{"formula": "3C-silicon carbide", "case": "substitutional Ag on the Si site, 3C polytype, charge +1, spin 1, about C3v symmetry, nucleus: Si with 4 C at 1.88 to 1.89 Å, 1.88 Å from the atom with the most spin, mean of 3 alike", "xc": "PBEsol on HSE06 geometries", "remark": "the isotropic part lacks core polarization", "²⁹Si Fermi contact term [MHz]": 6.23, "axial spin-dipolar term b of the ²⁹Si A-tensor (A∥ = a_iso + 2b) [MHz]": 0.11}